Relaxed structures from a DFT study of a free-standing 2 nm diameter [110] nanowire of WSi2 (I4/mmm); 106 atoms per repeat

They can include metastable forms, forms that only their symmetry keeps from distorting, and reference structures, such as a clean host or a free molecule. Many lattices were held, and may come from another functional.

A wire (70 Si and 36 W atoms), relaxed in PBEsol:
106
Lattice="4.5451 0 0 0 31.4 0 0 -15.7 27.1932" pbc="T F F"
Si 2.273 4.424 4.425
Si 0 6.744 4.425
Si 2.273 8.956 4.425
Si 0 11.276 4.425
W 0 4.507 5.672
W 2.273 6.729 5.698
W 0 8.971 5.698
W 2.273 11.193 5.672
W 2.273 2.396 5.753
W 0 13.304 5.753
Si 0 2.199 6.873
Si 2.273 13.501 6.873
Si 2.273 4.477 6.988
Si 0 6.709 6.958
Si 2.273 8.991 6.958
Si 0 11.223 6.988
Si 2.273 2.093 8.189
Si 0 4.425 8.241
Si 2.273 11.275 8.241
Si 0 13.607 8.189
Si 2.273 6.734 8.252
Si 0 8.966 8.252
Si 0 -0.289 8.547
Si 2.273 15.989 8.547
W 2.273 0.074 9.555
W 0 2.244 9.575
W 2.273 4.49 9.561
W 0 6.717 9.571
W 2.273 8.983 9.571
W 0 11.21 9.561
W 2.273 13.456 9.575
W 0 15.626 9.555
Si 2.273 2.207 10.846
Si 0 13.493 10.846
Si 0 -0.054 10.896
Si 0 4.461 10.859
Si 2.273 6.722 10.861
Si 0 8.978 10.861
Si 2.273 11.239 10.859
Si 2.273 15.754 10.896
Si 2.273 -0.06 12.179
Si 0 2.209 12.163
Si 2.273 4.469 12.17
Si 0 6.723 12.176
Si 2.273 8.977 12.176
Si 0 11.231 12.17
Si 2.273 13.491 12.162
Si 0 15.76 12.179
W 0 0.093 13.471
W 2.273 2.241 13.476
W 0 4.482 13.477
W 2.273 6.724 13.478
W 0 8.976 13.478
W 2.273 11.218 13.477
W 0 13.459 13.476
W 2.273 15.607 13.471
Si 2.273 -0.081 14.721
Si 0 15.781 14.721
Si 0 2.207 14.773
Si 2.273 4.471 14.775
Si 0 6.721 14.776
Si 2.273 8.979 14.776
Si 0 11.229 14.775
Si 2.273 13.493 14.773
Si 0 -0.091 16.101
Si 2.273 2.195 16.071
Si 0 4.47 16.089
Si 2.273 6.732 16.096
Si 0 8.968 16.096
Si 2.273 11.23 16.089
Si 0 13.505 16.071
Si 2.273 15.791 16.101
W 2.273 0.083 17.385
W 0 2.241 17.372
W 2.273 4.495 17.385
W 0 6.72 17.39
W 2.273 8.98 17.39
W 0 11.205 17.385
W 2.273 13.459 17.372
W 0 15.617 17.385
Si 0 -0.037 18.57
Si 2.273 15.737 18.57
Si 2.273 2.238 18.658
Si 0 4.441 18.71
Si 2.273 6.738 18.712
Si 0 8.962 18.712
Si 2.273 11.259 18.71
Si 0 13.462 18.658
Si 2.273 0.137 19.967
Si 2.273 4.488 19.963
Si 0 6.698 20.014
Si 2.273 9.002 20.014
Si 0 11.212 19.963
Si 0 15.563 19.967
Si 0 2.114 20.068
Si 2.273 13.586 20.068
W 2.273 2.301 21.155
W 0 13.399 21.155
W 0 4.46 21.262
W 2.273 6.737 21.279
W 0 8.963 21.279
W 2.273 11.24 21.262
Si 2.273 4.402 22.465
Si 0 6.693 22.53
Si 2.273 9.007 22.53
Si 0 11.298 22.465

A wire (70 Si and 36 W atoms), relaxed in r2SCAN:
106
Lattice="4.5451 0 0 0 31.4 0 0 -15.7 27.1932" pbc="T F F"
Si 2.273 4.364 4.444
Si 0 6.741 4.442
Si 2.273 8.959 4.442
Si 0 11.336 4.444
W 0 4.493 5.675
W 2.273 6.715 5.697
W 0 8.985 5.697
W 2.273 11.207 5.675
W 2.273 2.349 5.766
W 0 13.351 5.766
Si 0 2.204 6.891
Si 2.273 13.496 6.891
Si 2.273 4.449 6.986
Si 0 6.705 6.958
Si 2.273 8.995 6.958
Si 0 11.251 6.986
Si 2.273 2.051 8.204
Si 0 4.412 8.244
Si 2.273 6.726 8.248
Si 0 8.974 8.248
Si 2.273 11.288 8.245
Si 0 13.649 8.204
Si 0 -0.425 8.619
Si 2.273 16.125 8.619
W 2.273 0.027 9.568
W 0 2.215 9.578
W 2.273 4.473 9.558
W 0 6.714 9.567
W 2.273 8.986 9.567
W 0 11.227 9.558
W 2.273 13.485 9.578
W 0 15.673 9.568
Si 2.273 2.182 10.844
Si 0 13.518 10.844
Si 0 -0.063 10.921
Si 0 4.446 10.851
Si 2.273 6.718 10.852
Si 0 8.982 10.852
Si 2.273 11.254 10.851
Si 2.273 15.763 10.921
Si 2.273 -0.077 12.19
Si 0 2.197 12.164
Si 2.273 4.461 12.166
Si 0 6.72 12.171
Si 2.273 8.98 12.171
Si 0 11.239 12.166
Si 2.273 13.503 12.164
Si 0 15.777 12.19
W 0 0.074 13.478
W 2.273 2.226 13.475
W 0 4.473 13.472
W 2.273 6.721 13.473
W 0 8.979 13.473
W 2.273 11.227 13.472
W 0 13.474 13.475
W 2.273 15.626 13.478
Si 2.273 -0.096 14.718
Si 0 15.796 14.718
Si 0 2.195 14.768
Si 2.273 4.462 14.77
Si 0 6.719 14.771
Si 2.273 8.981 14.771
Si 0 11.238 14.77
Si 2.273 13.505 14.768
Si 0 -0.109 16.104
Si 2.273 2.177 16.069
Si 0 4.464 16.086
Si 2.273 6.729 16.094
Si 0 8.971 16.094
Si 2.273 11.236 16.086
Si 0 13.523 16.069
Si 2.273 15.809 16.104
W 2.273 0.055 17.378
W 0 2.224 17.362
W 2.273 4.483 17.38
W 0 6.72 17.387
W 2.273 8.98 17.387
W 0 11.217 17.38
W 2.273 13.476 17.362
W 0 15.645 17.378
Si 0 -0.048 18.564
Si 2.273 2.217 18.648
Si 0 13.483 18.648
Si 2.273 15.748 18.564
Si 0 4.435 18.704
Si 2.273 6.733 18.71
Si 0 8.967 18.71
Si 2.273 11.265 18.704
Si 2.273 0.114 19.957
Si 2.273 4.476 19.956
Si 0 6.693 20.01
Si 2.273 9.007 20.01
Si 0 11.224 19.956
Si 0 15.586 19.957
Si 0 2.099 20.052
Si 2.273 13.6 20.052
W 2.273 2.271 21.144
W 0 13.429 21.145
W 0 4.446 21.246
W 2.273 11.254 21.246
W 2.273 6.73 21.275
W 0 8.97 21.275
Si 2.273 4.368 22.446
Si 0 11.331 22.446
Si 0 6.678 22.518
Si 2.273 9.022 22.518
